First-principles data

With HISS, we obtain for the (10-11) surface of Be2Zr (space group P6/mmm) (9.2 Å film) (remark: doubtful: it includes the strain energy of another functional's geometry) a γ_surf of 2.0 J/m^2.
Calculations on a neutral vacancy on the Cu sublattice in orthorhombic K2CuP (space group Cmcm, no. 63) (32 atoms per supercell) with r2SCAN yield a total magnetization of the cell of 1 μ_B and a largest on-site spin moment of 0.173 μ_B.